Simulation summary

formula	space group	case	expt.	theory	result
Ga2Zr3Hf	Fmm2, #42	-	-	SCAN	DOS near E_F (about ±0.2 eV) 0.935 states/eV per atom
ZnCoPtZr	I-4m2, #119	-	-	MS-B86bl	DOS near E_F (about ±0.2 eV) 0.318 states/eV per atom; average v_F 5.006 10⁵ m/s; spin polarisation of the electronic states near the Fermi level 73.84 %; largest local spin magnetic moment μ_spin 1.376 μB
D019 GaFe3	-	+0.8% axial strain in the [0001] direction	unstrained GaFe3 (Fm-3m): ordered moment = 1.5 μB (for Fe, 298 K, site A)	HSE06	DOS near E_F (about ±0.2 eV) 0.395 states/eV per atom; spin polarisation of the electronic states near the Fermi level -29.47 %; largest local spin magnetic moment μ_spin 3.086 μB
Rh3Mg3Ge	R-3m, #166	-	-	AM05	DOS near E_F (about ±0.2 eV) 0.185 states/eV per atom
AgCu2W	P4/mmm, #123	-	-	PBEsol	DOS near E_F (about ±0.2 eV) 0.552 states/eV per atom; average v_F 4.898 10⁵ m/s; G_H 63.07 GPa; Young's modulus (Voigt–Reuss–Hill average) 169.8 GPa; c11 316.5 GPa; c12 120.5 GPa
Ir2RhNb	P4/mmm, #123	-	-	LDA	DOS near E_F (about ±0.2 eV) 0.415 states/eV per atom; average v_F 6.236 10⁵ m/s; G_H 209.6 GPa; Young's modulus (Voigt–Reuss–Hill average) 521.6 GPa; c11 556.5 GPa; c12 223.3 GPa
SrAgBi	I41md	at 1 GPa	-	WC	DOS near E_F (about ±0.2 eV) 0.322 states/eV per atom
AuZr2Hf	P4/mmm, #123	-	-	HISS	DOS near E_F (about ±0.2 eV) 0.492 states/eV per atom; average v_F 3.436 10⁵ m/s
SiZrCN	R3m, #160	-	-	r2SCAN+rVV10	DOS near E_F (about ±0.2 eV) 0.274 states/eV per atom; average v_F 6.177 10⁵ m/s
SnZrTiC	P-6m2, #187	-	-	HSE06	DOS near E_F (about ±0.2 eV) 0.332 states/eV per atom
Al3Rh4W	P4/mmm, #123	-	-	r2SCAN+SOC	DOS near E_F (about ±0.2 eV) 0.301 states/eV per atom
ZrVS3Te	P3m1, #156	in the HfZrS3Te lattice	-	LDA	DOS near E_F (about ±0.2 eV) 0.567 states/eV per atom; spin polarisation of the electronic states near the Fermi level 79.35 %; largest local spin magnetic moment μ_spin 1.265 μB